DFT results

formula & symmetry & system & method & remark & result & observed \\
\hline
Hf$_3$NbO$_8$ & Pm$\bar{3}$m & - & PBE+SOC & doubtful: the average over energy may be far from the value at the Fermi level itself, and can even change the other way & electronic DOS in a window of about ±0.4 eV centered on the Fermi energy 0.329 states/eV per atom & - \\
W$_5$Ge$_4$Si$_6$ & Cm & under biaxial strain of -2% in the (001) plane & r2SCAN meta-GGA & - & electronic DOS in a window of about ±0.4 eV centered on the Fermi energy 0.139 states/eV per atom & - \\
Au$_2$PdIn$_3$Sn$_6$ & Cm & under biaxial strain of +1.5% in the (100) plane & DFT (PBEsol) & - & electronic DOS in a window of about ±0.4 eV centered on the Fermi energy 0.432 states/eV per atom; E$_{strain}$ 2.009 meV per atom; ⟨σ$_∥$⟩ (tension positive) 0.851 GPa & - \\
CuGaSi & F$\bar{4}$3m & - & revPBE & doubtful & electronic DOS in a window of about ±0.4 eV centered on the Fermi energy 0.271 states/eV per atom & - \\
TaMo$_2$Cu$_2$Al$_6$ & Cm & (001) plane strained biaxially by +1.6%, remaining dimensions unchanged & DFT (PBE) & - & electronic DOS in a window of about ±0.4 eV centered on the Fermi energy 0.471 states/eV per atom; E$_{strain}$ 6.918 meV per atom; ⟨σ$_∥$⟩ (tension positive) 4.526 GPa & - \\
Co$_2$NiPt$_2$CuAl$_6$ & Pmm2 & - & DFT (PBE) & - & electronic DOS in a window of about ±0.4 eV centered on the Fermi energy 0.373 states/eV per atom & - \\
klockmannite CuSe & P63/mmc & at 5 GPa & DFT (PBE) & - & electronic DOS in a window of about ±0.4 eV centered on the Fermi energy 0.347 states/eV per atom & - \\
Hf2VRh & P4/mmm & P4/mmm order with 33% unlike pairs & DFT (PBEsol) & - & electronic DOS in a window of about ±0.4 eV centered on the Fermi energy 1.055 states/eV per atom & - \\
PdNi$_7$Ge$_4$Si$_4$ & Pm & - & rVV10 & - & electronic DOS in a window of about ±0.4 eV centered on the Fermi energy 0.316 states/eV per atom & - \\
TiRu$_3$O$_8$ & Immm & - & DFT (PBE) & - & electronic DOS in a window of about ±0.4 eV centered on the Fermi energy 0.636 states/eV per atom & - \\
TiNbSi4 & Pmma & -4.5% biaxial strain in the (001) plane & DFT (PBEsol) & - & electronic DOS in a window of about ±0.4 eV centered on the Fermi energy 0.349 states/eV per atom; E$_{strain}$ 76.90 meV per atom; ⟨σ$_∥$⟩ (tension positive) -20.14 GPa & - \\
HfNiSi$_4$ & P2/c & 12 GPa & r2SCAN meta-GGA & - & electronic DOS in a window of about ±0.4 eV centered on the Fermi energy 0.349 states/eV per atom & - \\
NbMo$_3$S$_8$ & Imm2 & uniaxial [100] strain of -0.8% & PBE+D3(BJ) & doubtful & electronic DOS in a window of about ±0.4 eV centered on the Fermi energy 0.242 states/eV per atom & - \\
Bi$_3$Fe$_2$AlO$_9$ & Cmmm & - & DFT-LDA & - & electronic DOS in a window of about ±0.4 eV centered on the Fermi energy 0.341 states/eV per atom; spin polarization ratio near the Fermi energy -51.47 %; max. atomic spin moment m$_s$ 2.900 μB & - \\
Mg$_3$FeB$_8$ & Cmmm & (001) plane strained biaxially by +1.5%, remaining dimensions unchanged & DFT (PBE) & - & electronic DOS in a window of about ±0.4 eV centered on the Fermi energy 0.323 states/eV per atom; spin polarization ratio near the Fermi energy -6.61 %; max. atomic spin moment m$_s$ 1.893 μB; E$_{strain}$ 4.453 meV per atom; ⟨σ$_∥$⟩ (tension positive) 5.118 GPa & - \\
MnP-type IrSi & Pnma & - & DFT-LDA & - & electronic DOS in a window of about ±0.4 eV centered on the Fermi energy 0.364 states/eV per atom & - \\
Ba2LaCu3O7 & Pmmm & +1.6% biaxial strain in the (001) plane & WC & doubtful & electronic DOS in a window of about ±0.4 eV centered on the Fermi energy 0.391 states/eV per atom & - \\
WVO$_4$ & Cmmm & AFM, alternating (001) planes & vdW-DF2 & - & electronic DOS in a window of about ±0.4 eV centered on the Fermi energy 0.585 states/eV per atom; max. atomic spin moment m$_s$ 1.651 μB; energy relative to the solution obtained from ferromagnetic initial spins 28.83 meV per V atom & - \\
W$_2$Nb$_2$SSe$_7$ & P3m1 & - & PBE+D3(BJ) & doubtful & electronic DOS in a window of about ±0.4 eV centered on the Fermi energy 0.387 states/eV per atom & - \\
Pd$_6$MnO$_8$ & Fm$\bar{3}$m & - & DFT (PBE) & - & electronic DOS in a window of about ±0.4 eV centered on the Fermi energy 0.605 states/eV per atom; spin polarization ratio near the Fermi energy -2.83 %; max. atomic spin moment m$_s$ 2.799 μB & - \\
W$_2$Nb$_2$SeTe$_7$ & Pm & - & optB88-vdW & - & electronic DOS in a window of about ±0.4 eV centered on the Fermi energy 0.450 states/eV per atom & - \\
Ti3TaCo12 & R-3m & +2.4% biaxial strain in the (0001) plane, other dimensions held & DFT (PBE) & - & electronic DOS in a window of about ±0.4 eV centered on the Fermi energy 1.266 states/eV per atom & - \\
IrCo & R$\bar{3}$m & - & SCAN & - & electronic DOS in a window of about ±0.4 eV centered on the Fermi energy 1.065 states/eV per atom; max. atomic spin moment m$_s$ 1.873 μB & - \\
W$_2$MoReSe$_8$ & P3m1 & under biaxial strain of -2.25% in the (10$\bar{1}$0) plane & DFT-LDA & - & electronic DOS in a window of about ±0.4 eV centered on the Fermi energy 0.243 states/eV per atom; max. atomic spin moment m$_s$ 0.004 μB & - \\
Mn4GeS8 & F-43m & - & RPBE & - & electronic DOS in a window of about ±0.4 eV centered on the Fermi energy 0.312 states/eV per atom; spin polarization ratio near the Fermi energy 29.77 %; max. atomic spin moment m$_s$ 1.001 μB & - \\
RbAg4In6 & P-6m2 & - & r2SCAN meta-GGA & - & electronic DOS in a window of about ±0.4 eV centered on the Fermi energy 0.305 states/eV per atom & - \\
CrTiNbN$_3$ & P3m1 & - & DFT (PBE) & doubtful & electronic DOS in a window of about ±0.4 eV centered on the Fermi energy 0.418 states/eV per atom & - \\
Al$_5$BN$_3$P$_3$ & Cm & 6 GPa & DFT (PBE) & - & electronic DOS in a window of about ±0.4 eV centered on the Fermi energy 0.083 states/eV per atom & - \\
CoF$_3$ & R$\bar{3}$c & - & DFT (PBEsol) & - & electronic DOS in a window of about ±0.4 eV centered on the Fermi energy 0.969 states/eV per atom; spin polarization ratio near the Fermi energy -58.99 %; max. atomic spin moment m$_s$ 2.416 μB & ordered moment = 4.4 μB (rhombohedral VF3 type, for Co, neutron diffraction) \\
TaMo$_3$S$_5$Te$_3$ & Pm & uniaxial [100] strain of +0.8% & MS2 & - & electronic DOS in a window of about ±0.4 eV centered on the Fermi energy 0.300 states/eV per atom & - \\
WV2ReS8 & P-6m2 & on the lattice of WMo2ReS8 & PBE+D3(BJ) & doubtful & electronic DOS in a window of about ±0.4 eV centered on the Fermi energy 0.481 states/eV per atom; max. atomic spin moment m$_s$ 0.603 μB & - \\
WTi$_3$O$_8$ & C2/m & under biaxial strain of +0.75% in the (010) plane & DFT (PBE) & - & electronic DOS in a window of about ±0.4 eV centered on the Fermi energy 0.474 states/eV per atom; spin polarization ratio near the Fermi energy 24.58 %; max. atomic spin moment m$_s$ 0.385 μB; E$_{strain}$ 1.208 meV per atom; ⟨σ$_∥$⟩ (tension positive) 2.651 GPa & - \\